According to r2SCAN meta-GGA, ZrSnO₃ in R3m has a shear modulus of 47 GPa and a Young's modulus of 126 GPa.
At the r2SCAN+rVV10 level, YNi₂Ge₂ in I4/mmm shows a shear modulus of 57 GPa and a Young's modulus of 150 GPa.
According to r2SCAN meta-GGA, HfZr9In2 in Pmmm has a shear modulus of 37 GPa and a Young's modulus of 99 GPa.
At the r2SCAN meta-GGA level, CaSc4Si3O13 in P63 shows a shear modulus of 67 GPa and a Young's modulus of 172 GPa.